[harmonic transition-state theory on r²SCAN+rVV10//rev-vdW-DF2] CH3C(O)2CHC(CH3)O(a) → CH3C(CH)O(a) + CH3C(O)O(a) on the rhodium (111) surface (remark: the same calculation in rev-vdW-DF2 missed its lab check on barriers; the slab's lower magnetic state isn't used): log10(k_f/s⁻¹) at 200 °C = 10.6, log10(k_f/s⁻¹) at 300 °C = 11.1, log10(k_f/s⁻¹) at 400 °C = 11.4, log10(k_rev/s⁻¹) at 300 °C, per site at unit coverages = -3.7
[harmonic transition-state theory on rev-vdW-DF2] loss of one O atom from adsorbed MoOI to the Mo(111) surface, leaving MoI* and O* (remark: this method missed its lab check on barriers): log10(k_f/s⁻¹) at 200 °C = 3.6, log10(k_f/s⁻¹) at 300 °C = 5.2, log10(k_f/s⁻¹) at 400 °C = 6.4, log10(k_rev/s⁻¹) at 300 °C, per site at unit coverages = 7.4
[harmonic transition-state theory on r²SCAN+rVV10//rev-vdW-DF2] the reaction Al(CH3)(Cp)* → Al(CH3)* + (Cp)* on Al-terminated Al3Ti(110) (remark: the same calculation in rev-vdW-DF2 missed its lab check on barriers): log10(k_f/s⁻¹) at 200 °C = 10.3, log10(k_f/s⁻¹) at 300 °C = 10.7, log10(k_f/s⁻¹) at 400 °C = 11.1, log10(k_rev/s⁻¹) at 300 °C, per site at unit coverages = 9.0
[harmonic transition-state theory on optB88-vdW//rev-vdW-DF2] bond scission of adsorbed SiH3SiH2SiH2 that gives SiH2SiH2* and SiH3* on Si-terminated MoSi2(112) with the tetragonal crystal structure (remark: the same calculation in rev-vdW-DF2 missed its lab check on barriers): log10(k_f/s⁻¹) at 200 °C = 2.8, log10(k_f/s⁻¹) at 300 °C = 4.4, log10(k_f/s⁻¹) at 400 °C = 5.5, log10(k_rev/s⁻¹) at 300 °C, per site at unit coverages = -2.7
[harmonic transition-state theory on rev-vdW-DF2] SiClF3_ads → SiClF2_ads + F_ads on silicon-terminated NbSi2(10-12) (remark: this method missed its lab check on barriers): log10(k_f/s⁻¹) at 200 °C = 4.4, log10(k_f/s⁻¹) at 300 °C = 5.7, log10(k_f/s⁻¹) at 400 °C = 6.6, log10(k_rev/s⁻¹) at 300 °C, per site at unit coverages = 2.5, log10 of the reactive sticking coefficient at 300 °C = -7.9
[harmonic transition-state theory on rev-vdW-DF2] surface reaction NH3* + I* ⟶ NH2* + HI* on the Hf/N-terminated HfN(100) slab (remark: this method missed its lab check on barriers; the program warned about an electronic state; a lower path, on which other bonds change too, may exist; freeing the products takes more than this barrier; a lower minimum lies just before the saddle; probably too high; only an estimate, as no saddle converged; a reactant or product has no intact minimum): 200 °C forward rate constant per site at unit coverages, log10(k/s⁻¹) = -6.7, 300 °C forward rate constant per site at unit coverages, log10(k/s⁻¹) = -3.3, 400 °C forward rate constant per site at unit coverages, log10(k/s⁻¹) = -0.8
[harmonic transition-state theory on RPBE//rev-vdW-DF2] the reaction (MeCp)* + O* → cyclo[C(CH2)CHCHCHCH]* + OH* on Ir(111) (remark: the barrier may be too low, as DFT didn't follow the whole path): 200 °C forward rate constant per site at unit coverages, log10(k/s⁻¹) = 2.2, 300 °C forward rate constant per site at unit coverages, log10(k/s⁻¹) = 4.0, 400 °C forward rate constant per site at unit coverages, log10(k/s⁻¹) = 5.4, log10(k_rev/s⁻¹) at 300 °C, per site at unit coverages = 2.9
[harmonic transition-state theory on rev-vdW-DF2] surface reaction MoO(NH3)Cl4(ads) → MoOCl4(ads) + NH3(ads) on Mo/N-terminated β-Mo2N(001) (remark: this method missed its lab check on barriers; only an estimate, as no saddle converged; further bonds break past the saddle): log10(k_f/s⁻¹) at 200 °C = 11.1, log10(k_f/s⁻¹) at 300 °C = 11.8, log10(k_f/s⁻¹) at 400 °C = 12.3